Within rev-vdW-DF2//r2SCAN+rVV10, the etch step (*N)SiF3 + MeOH(g) → *NH + SiF3(OCH3)(g) (MeOH breaking the last Si-N back bond; once the site has reacted with 2 HF; the site also has a dative bond) on β-Si3N4(0001) with 6.0 NH2 and 6.0 NH per nm² (1.50 nm² cell) (remark: not checked against measurements; the reference surface relaxed to a lower form) is found to have a reactant adsorption energy (negative if bound) of -0.54 eV, an E_rxn (non-interacting products minus non-interacting reactants) of -0.24 eV, a relative energy of the adsorbed product state (separated reactants = 0) of -0.95 eV and a desorption energy E_des of the volatile product of 0.72 eV.
Within DFT-r2SCAN, Ni-Si divacancy in NiSi (space group Pnma) (remark: this method missed its lab check on diffusion in compounds) is found to have an effective defect formation energy in the stoichiometric compound at 300 °C of 2.38 eV.
Within r2SCAN+rVV10, AlN(10-10), with one OH on each top Al and one H on each top N, after replacing 1.1 OH per nm² by F (0.93 nm² supercell) (remark: the starting surface has a lower form) is found to have a modification-induced vacuum level shift, measured against the potential deep inside the slab of 0.24 eV.
Within DFT-r2SCAN, diffusion of interstitial Pt in tetragonal WSi2 (space group I4/mmm, No. 139) (remark: not checked against measurements) is found to have an in-plane migration barrier, (001) plane of 3.71 eV and an upper limit on the migration energy for diffusion in all three dimensions of 4.14 eV.
Within r2SCAN+rVV10, one Nb atom on free-standing monolayer 1H-WS2 with two S vacancies, one in each face and as close as they can be (where it lands) is found to have a QTAIM charge of Nb of 0.89 e, a Hirshfeld spin moment of Nb of 0.74 μB, a total magnetic moment of 1 μB and a shortest Nb–W distance d_min of 2.60 angstrom.
F_i defect in amorphous In-Zn oxide, cation ratio In:Zn = 1:5 (fluoride when the charge is -1, F bridging Zn, In and In at 2.10, 2.21 and 2.28 Å respectively, Fermi level at the CB minimum, chemical potential set by ½F2) was studied in DD-PBE0 (remark: a learned potential made the glass; not checked against measurements; one site in one model), where its defect formation energy E^f[X^q] for q = -1 equals -3.59 eV.
P21/c monoclinic ZrO2 with cation-site V (12.5%) and anion-site N (6.25%) (fully relaxed, single Zr28V4O60N4 SQS) was studied in DFT-r2SCAN (remark: not checked against measurements), where its shortest lattice parameter of the pseudocubic cell equals 5.132 angstrom, its intermediate axis length of the pseudocubic unit cell equals 5.153 angstrom and its longest pseudocubic lattice parameter equals 5.375 angstrom.
Within LAK on r2SCAN geometries, an H on metal at an O vacancy holding one H (charge -1; with two electrons trapped on metals) in low-density a-InGaZnO4 model with ρ = 4.75 g·cm⁻³ (remark: such values missed their lab check, which had only other elements; a learned potential made the glass; some sites may ionize in a larger cell; some sites aren't minima in HSE06; some sites include a lasting rearrangement of the glass; most sites are probably less stable than at charge +1) is found to have a ²H C_Q magnitude (mean of 24 sites) of 0.074 MHz, a minimum magnitude of the ²H quadrupolar coupling constant C_Q over 24 sites of 0.047 MHz, a largest absolute ²H quadrupole coupling constant C_Q among 24 sites of 0.102 MHz, a site-to-site variation in the absolute ²H quadrupole coupling constant C_Q (1σ, 24 sites) of 0.014 MHz, a size of the quadrupole coupling C_Q of ²H (mean over the 5 sites where it's bonded to 1 Ga) of 0.078 MHz and a size of the quadrupole coupling C_Q of ²H (mean over the 6 sites where it's bonded to 1 Ga and 1 Zn) of 0.080 MHz.